Simulation summary

Crystal; Symmetry; Case; Method; Result
Ti₃Co₂PtSi₃; Cm; +3% [001] uniaxial strain; DFT-r2SCAN; "electronic density of states near the Fermi level (within about 0.2 eV) 0.674 states/eV per atom; elastic strain energy 6.617 meV atom⁻¹; longitudinal stress in uniaxial tension (+) or compression (−) 4.924 GPa"
In2AlAsSb2; F222; +3% uniaxial strain along [001]; DFT-PBEsol; "electronic density of states near the Fermi level (within about 0.2 eV) 0.410 states/eV per atom; elastic strain energy 5.579 meV atom⁻¹; longitudinal stress in uniaxial tension (+) or compression (−) 2.451 GPa"
UPt₂Sn; P6₃/mmc; biaxially strained by +1.6% in the (0001) plane; DFT-PBEsol; "electronic density of states near the Fermi level (within about 0.2 eV) 1.575 states/eV per atom; spin polarization ratio near the Fermi energy 40.83 %; highest spin magnetic moment among all atomic sites 1.137 μB; elastic strain energy 4.331 meV atom⁻¹; mean in-plane stress (negative in compression) 2.170 GPa"
Mg₂ScAu₂Ga₂; R3̄m; -; DFT-PBEsol; electronic density of states near the Fermi level (within about 0.2 eV) 0.316 states/eV per atom
Mg₇Sn; Fm3̄m; biaxially strained by +3% in the (001) plane; DFT-HSE06; electronic density of states near the Fermi level (within about 0.2 eV) 0.329 states/eV per atom
Ru₄Au₅; I4/mmm; -; DFT-r2SCAN; "electronic density of states near the Fermi level (within about 0.2 eV) 1.024 states/eV per atom; G_Hill 67.25 GPa; Young's modulus E in the Hill approximation 181.5 GPa; elastic stiffness constant C11 258.8 GPa; elastic stiffness constant C12 150.5 GPa; elastic stiffness constant C13 173.2 GPa"
ScFeC₂; Amm2; -; SOGGA11; "electronic density of states near the Fermi level (within about 0.2 eV) 0.590 states/eV per atom; Fermi-surface average of vF 2.243 10⁵ m/s; spin polarization ratio near the Fermi energy -24.57 %; highest spin magnetic moment among all atomic sites 0.924 μB"
Ta₈Hg; I4/mmm; constrained to the Ta₈Zn lattice; DFT-PBEsol; electronic density of states near the Fermi level (within about 0.2 eV) 0.803 states/eV per atom
Ti₆Ga₂C; I4/mmm; constrained to the V₆Ga₂C lattice; BLYP; electronic density of states near the Fermi level (within about 0.2 eV) 1.165 states/eV per atom
B19 WIr; -; -; DFT-r2SCAN; "electronic density of states near the Fermi level (within about 0.2 eV) 0.591 states/eV per atom; Fermi-surface average of vF 6.040 10⁵ m/s; G_Hill 198.3 GPa; Young's modulus E in the Hill approximation 502.3 GPa; polycrystalline Poisson's ratio ν (Hill average) 0.267; longitudinal sound velocity vl (polycrystalline) 5.448 km s⁻¹"
Ag3CuRu2; Amm2; +1.5% biaxial strain in the (001) plane, other dimensions held; DFT-PBEsol; "electronic density of states near the Fermi level (within about 0.2 eV) 1.193 states/eV per atom; highest spin magnetic moment among all atomic sites 0.000 μB; elastic strain energy 8.052 meV atom⁻¹; mean in-plane stress (negative in compression) 5.734 GPa"
Cr₄Zn₂CN; P3̄m1; -; WC; electronic density of states near the Fermi level (within about 0.2 eV) 0.798 states/eV per atom
W₃Co₂Al₃; P6̄2m; -; DFT-r2SCAN; electronic density of states near the Fermi level (within about 0.2 eV) 0.592 states/eV per atom
1T-NbSe₂; -; -; GFN1-xTB (tight binding); "electronic density of states near the Fermi level (within about 0.2 eV) 1.214 states/eV per atom; Fermi-surface average of vF 2.042 10⁵ m/s; G_Hill 29.33 GPa; Young's modulus E in the Hill approximation 77.39 GPa; relative energy vs. the 2H polytype -19.77 meV atom⁻¹; polycrystalline Poisson's ratio ν (Hill average) 0.319"
TaCuSi; P6₃/mmc; constrained to the HfCuSi lattice; optB86b-vdW; electronic density of states near the Fermi level (within about 0.2 eV) 0.395 states/eV per atom
Hf₂Pt₃Si₄; P3̄m1; -; WC; electronic density of states near the Fermi level (within about 0.2 eV) 0.356 states/eV per atom